Computed values

IrCoO4 in Cmmm, No. 65 was studied in r2SCAN+U, where its B/G ratio equals 2.13, its longitudinal wave velocity equals 5.90 km s⁻¹, its transverse sound velocity equals 3.17 km s⁻¹, its mean sound velocity vm equals 3.54 km s⁻¹, its Debye temperature θD equals 482 K and its κ_min equals 1.4 W/(m K).
Within r²SCAN, ordered CaGa1.5Al0.5 in Fmmm, No. 69 is found to have a mean Bader charge on calcium atoms of 1.40 e, a mean Bader charge on gallium atoms of -1.19 e and a mean Bader charge on aluminum atoms of 0.76 e.
Within r2SCAN shifted to the HSE06 gap, V2Ta2RaO11 in R-3m, No. 166 is found to have a long-wavelength limit of the optical refractive index n∞ of 1.99, a high-frequency dielectric constant of 3.98, an index of refraction n for 589 nm light of 2.05, a birefringence Δn at long wavelengths of 0.009, a Δn at 589 nm of 0.004 and an Abbe number of 23.
Al3ZnLa12 in P4/mmm, No. 123 was studied in r²SCAN, where its resistivity–mean free path product along the worst axis equals 17.4 ×10⁻¹⁶ Ω m².
L12 CuNi3 was studied in r2SCAN + spin-orbit coupling, where its spin magnetisation equals 0.47 T.
As measured, CaF2 (Fm-3m) has a longitudinal speed of sound of 6.679 km/s (295.5 K, Hill average of single-crystal constants), a transverse speed of sound of 3.664 km/s (fluorite, 298 K, Hill average of single-crystal constants, pulse ultrasonic) and a Debye temperature of 474 K (fluorite, calorimetric). Within r²SCAN, fluorite CaF2 is found to have a B/G ratio of 2.03, a longitudinal wave velocity of 6.79 km s⁻¹, a transverse sound velocity of 3.70 km s⁻¹, a mean sound velocity vm of 4.13 km s⁻¹, a Debye temperature θD of 517 K and a κ_min of 1.4 W/(m K).
Au6ZnGa in P-1 was studied in r²SCAN, where its shortest Au–Ga distance equals 2.58 Å and its shortest Au–Zn distance equals 2.60 Å.
Sc2Ir3Si5 in Ibam was studied in r²SCAN, where its electronic DOS at the Fermi energy equals 0.34 per eV per atom.